When the adsorbed CH3NCH2 species on the N-terminated (10-11) facet of ε-phase TaN is calculated with detailed balance with unit sticking on RPBE//rev-vdW-DF2 (remark: the same calculation in rev-vdW-DF2 missed its lab check on binding energies), the log10 of the desorption rate constant in s⁻¹ (200 °C) is -4.6, the log10 of the desorption rate constant in s⁻¹ (300 °C) is -0.7 and the log10 of the desorption rate constant in s⁻¹ (400 °C) is 2.0.
When C2H6 adsorbed on Co/Si-terminated CoSi(100) is calculated with detailed balance with unit sticking on rev-vdW-DF2 (remark: this method missed its lab check on binding energies), the log10 of the desorption rate constant in s⁻¹ (200 °C) is 11.1, the log10 of the desorption rate constant in s⁻¹ (300 °C) is 11.7 and the log10 of the desorption rate constant in s⁻¹ (400 °C) is 12.0.
We ran detailed balance with unit sticking on r²SCAN+rVV10//rev-vdW-DF2 on adsorbed Al(Me-amd)(CH3)2 on CoAl(110) with Al/Co termination (Me-amd: N,N'-dimethylacetamidinate) (remark: the same calculation in rev-vdW-DF2 missed its lab check on binding energies; a bond is so stretched that an adsorbate may be little more than its pieces; the slab's lower magnetic state isn't used) and found that its log10 of the desorption rate constant in s⁻¹ (200 °C) is -4.4, its log10 of the desorption rate constant in s⁻¹ (300 °C) is -0.1 and its log10 of the desorption rate constant in s⁻¹ (400 °C) is 2.9.
We ran detailed balance with unit sticking on rev-vdW-DF2 on CH3CH(CH3)OH* on Cu(111) (remark: this method missed its lab check on binding energies) and found that its log10 of the desorption rate constant in s⁻¹ (200 °C) is 11.0, its log10 of the desorption rate constant in s⁻¹ (300 °C) is 11.8 and its log10 of the desorption rate constant in s⁻¹ (400 °C) is 12.4.
When a cyclo[CH2CH2CH2CH2CH2CH2CHCH] adsorbate on Al-terminated CuAl2(001) in the θ phase is calculated with detailed balance with unit sticking on r²SCAN+rVV10//rev-vdW-DF2 (remark: the same calculation in rev-vdW-DF2 missed its lab check on binding energies), the log10 of the desorption rate constant in s⁻¹ (200 °C) is 3.8, the log10 of the desorption rate constant in s⁻¹ (300 °C) is 6.3 and the log10 of the desorption rate constant in s⁻¹ (400 °C) is 8.0.
We ran detailed balance with unit sticking on optB88-vdW//rev-vdW-DF2 on Al(acac)(CH3)2 adsorbed on Al/Sc-terminated Al3Sc(111) (acac: acetylacetonate) (remark: the same calculation in rev-vdW-DF2 missed its lab check on binding energies) and found that its log10 of the desorption rate constant in s⁻¹ (200 °C) is 2.7, its log10 of the desorption rate constant in s⁻¹ (300 °C) is 5.7 and its log10 of the desorption rate constant in s⁻¹ (400 °C) is 7.8.
We ran detailed balance with unit sticking on optB88-vdW//rev-vdW-DF2 on C6H6 adsorbed at the Ru/Si-terminated (110) face of CsCl-type RuSi (remark: the same calculation in rev-vdW-DF2 missed its lab check on binding energies) and found that its log10 of the desorption rate constant in s⁻¹ (200 °C) is 10.4, its log10 of the desorption rate constant in s⁻¹ (300 °C) is 11.5 and its log10 of the desorption rate constant in s⁻¹ (400 °C) is 12.2.
When AlI* on Mo(110) is calculated with detailed balance with unit sticking on rev-vdW-DF2 (remark: this method missed its lab check on binding energies), the log10 of the desorption rate constant in s⁻¹ (200 °C) is -17.3, the log10 of the desorption rate constant in s⁻¹ (300 °C) is -11.5 and the log10 of the desorption rate constant in s⁻¹ (400 °C) is -7.5.
When AlCp adsorbed on Al/Ir-terminated IrAl(110) is calculated with detailed balance with unit sticking on RPBE//rev-vdW-DF2 (remark: the same calculation in rev-vdW-DF2 missed its lab check on binding energies), the log10 of the desorption rate constant in s⁻¹ (200 °C) is -11.0, the log10 of the desorption rate constant in s⁻¹ (300 °C) is -6.3 and the log10 of the desorption rate constant in s⁻¹ (400 °C) is -3.0.
When the cyclic adsorbate cyclo[CH2CH2CH2CHCH] on a W(110) slab is calculated with detailed balance with unit sticking on optB88-vdW//rev-vdW-DF2 (remark: the same calculation in rev-vdW-DF2 missed its lab check on binding energies), the log10 of the desorption rate constant in s⁻¹ (200 °C) is -1.3, the log10 of the desorption rate constant in s⁻¹ (300 °C) is 2.1 and the log10 of the desorption rate constant in s⁻¹ (400 °C) is 4.4.
We ran detailed balance with unit sticking on r²SCAN+rVV10//rev-vdW-DF2 on O2 adsorbed on Ru(10-11) (remark: the same calculation in rev-vdW-DF2 missed its lab check on binding energies; some starts fell apart, so it may be short-lived) and found that its log10 of the desorption rate constant in s⁻¹ (200 °C) is -8.6, its log10 of the desorption rate constant in s⁻¹ (300 °C) is -4.3 and its log10 of the desorption rate constant in s⁻¹ (400 °C) is -1.3.
When CH2CHCCH adsorbed on Al/Rh-terminated RhAl(110) is calculated with detailed balance with unit sticking on r²SCAN+rVV10//rev-vdW-DF2 (remark: the same calculation in rev-vdW-DF2 missed its lab check on binding energies), the log10 of the desorption rate constant in s⁻¹ (200 °C) is -9.1, the log10 of the desorption rate constant in s⁻¹ (300 °C) is -4.2 and the log10 of the desorption rate constant in s⁻¹ (400 °C) is -0.8.